- tetragonal IrMn<sub>2</sub>Hf<sub>3</sub> [P4/mmm, No. 123]: r²SCAN Hf spin moment magnitude (with SOC) 0.11 Bohr magnetons, Mn spin moment magnitude (with SOC) 0.65 Bohr magnetons, total spin mag. moment incl. SO coupling 0.68 μB per formula unit
- rhombohedral BaNa<sub>4</sub>P<sub>2</sub> [R-3m, No. 166]: r2SCAN+rVV10 NN Na–P separation 2.81 angstrom, NN Ba–P separation 3.48 angstrom
- orthorhombic LiK<sub>2</sub>RbI<sub>4</sub> [Cmcm, No. 63]: r2SCAN+rVV10 E<sub>form</sub> -1.60 eV atom⁻¹
- rhombohedral Al<sub>7</sub>Y<sub>6</sub> [R-3m, No. 166]: r²SCAN E<sub>form</sub> -0.44 eV atom⁻¹
- cubic NdNaFr<sub>2</sub>Br<sub>6</sub> [Fm-3m, No. 225]: r2SCAN+rVV10 cell volume per atom 37.2 Å³ per atom
- La3V2N6 [I4/mmm]: r²SCAN lanthanum 5d occupation number per atom 1.4, band center ε_5d − E<sub>F</sub> of occupied La states -3.81 eV, lanthanum 4f occupation number per atom 0.2, band center ε_4f − E<sub>F</sub> of occupied La states -2.82 eV, vanadium 3d occupation number per atom 3.1, band center ε_3d − E<sub>F</sub> of occupied V states -4.22 eV
- Rb2AgF5 [P4/mmm]: HSE06 theoretical E<sub>g</sub> (direct) 2.18 eV
- monoclinic Cu<sub>2</sub>Na<sub>2</sub>Te<sub>3</sub> [C2/m, No. 12]: r2SCAN+rVV10 intraband plasma frequency 2.32 eV, rms electron group velocity at E<sub>F</sub> 3.76 ×10⁵ m/s, bulk resistivity × electron mean free path 36.3 ×10⁻¹⁶ Ω m², minimum plasma frequency 0.98 eV, maximum plasma frequency 3.32 eV, best-axis ρλ 17.9 ×10⁻¹⁶ Ω m²
- Y2Zn3Ge [Pmm2]: r²SCAN Im ε<sub>inter</sub> at ħω = 3 eV 8.2, Im ε<sub>inter</sub> at ħω = 5 eV 10
- rhombohedral TaNSe [R-3m, No. 166]: r2SCAN+rVV10 electron effective mass in the ab plane 1.3 mₑ, electron effective mass along c 1.9 mₑ
- orthorhombic RuNiY<sub>3</sub> [Pmmn, No. 59]: r²SCAN density of states at the Fermi level 0.78 per eV per atom
- orthorhombic ThAgRbS<sub>3</sub> [Cmcm, No. 63]: r2SCAN+rVV10 bulk modulus K 35 GPa
- orthorhombic TiCdTl<sub>2</sub>O<sub>4</sub> [Pmn2<sub>1</sub>, No. 31]: r2SCAN+rVV10 thallium 6s occupation number per atom 1.7, band center ε_6s − E<sub>VBM</sub> of occupied Tl states -3.62 eV, thallium 6p occupation number per atom 0.8, band center ε_6p − E<sub>VBM</sub> of occupied Tl states -3.05 eV, cadmium 4d occupation number per atom 9.9, band center ε_4d − E<sub>VBM</sub> of occupied Cd states -7.39 eV
- monoclinic BaNbO<sub>6</sub>As [P2<sub>1</sub>/c, No. 14]: r2SCAN shifted to the HSE06 gap principal index of refraction at λ = 589 nm with vibration direction 24° from c 1.83, index of refraction at 589 nm along a principal axis tilted 26° from a 1.89, real part of the refractive index for E ∥ b at 589 nm 1.92
- rhombohedral Pd<sub>3</sub>Ca<sub>2</sub>P [R-3m, No. 166]: r²SCAN palladium 4d occupation number per atom 9.4, band center ε_4d − E<sub>F</sub> of occupied Pd states -3.52 eV, phosphorus 3p occupation number per atom 4.0, band center ε_3p − E<sub>F</sub> of occupied P states -4.33 eV
- tetragonal Pd<sub>4</sub>La<sub>2</sub>GeSi<sub>3</sub> [P-4m2, No. 115]: r²SCAN bulk modulus K 125 GPa
- UTe4Br5 [P-1]: r2SCAN+rVV10 hole mass 2° off the a-axis 3.4 mₑ, effective hole mass at 6 degrees from the direction perpendicular to the a–c plane 12 mₑ
- monoclinic AlGa<sub>2</sub>InO<sub>6</sub> [C2/c, No. 15]: r²SCAN electron DOS mass m<sub>de</sub> 0.29 mₑ, electron effective density of states (Nc) at 300 K 3.9e+18 cm^-3, energy separation between the two lowest conduction bands 3.36 eV, effective mass (holes) 2.3 mₑ, m*<sub>DOS</sub>,h 5.9 mₑ, valence-band effective DOS at 300 K 3.6e+20 cm^-3
- SrNiOS [P4/nmm]: r²SCAN nickel 3d occupation number per atom 8.3, band center ε_3d − E<sub>VBM</sub> of occupied Ni states -2.44 eV, oxygen 2p occupation number per atom 5.2, band center ε_2p − E<sub>VBM</sub> of occupied O states -3.64 eV, sulfur 3p occupation number per atom 5.3, band center ε_3p − E<sub>VBM</sub> of occupied S states -2.35 eV
- AgInS2 [P3m1]: r2SCAN+rVV10 real part of the dielectric function at 633 nm 6.9, Im(ε) at 633 nm 1.5
- C13H19Cl2NO [P-1]: r2SCAN+rVV10 NN H–N separation 1.04 angstrom, NN C–H separation 1.08 angstrom, NN C–O separation 1.22 angstrom, minimum C–C interatomic distance 1.38 angstrom, NN C–Cl separation 1.73 angstrom, NN H–Cl separation 2.05 angstrom
- tetragonal Zn<sub>6</sub>Sb [P4/mmm, No. 123]: r²SCAN zinc 3d occupation number per atom 10, band center ε_3d − E<sub>F</sub> of occupied Zn states -7.78 eV, antimony 5s occupation number per atom 1.9, band center ε_5s − E<sub>F</sub> of occupied Sb states -9.53 eV, antimony 5p occupation number per atom 4.4, band center ε_5p − E<sub>F</sub> of occupied Sb states -3.25 eV
- rhombohedral Nb<sub>3</sub>N<sub>2</sub> [R-3c, No. 167]: r²SCAN Nb 4d partial density of states at the Fermi level per eV per Nb atom 0.74, N 2p partial density of states at the Fermi level per eV per N atom 0.10
- orthorhombic InNi<sub>2</sub>Nd [Pmma, No. 51]: r²SCAN maximum ρλ over the transport axes 21.3 ×10⁻¹⁶ Ω m²